* Sr2PdZnSi6 (space group Cm), P = 15 GPa: GGA-PBE density of states N(E) averaged over approximately EF ± 0.2 eV 0.218 states/eV per atom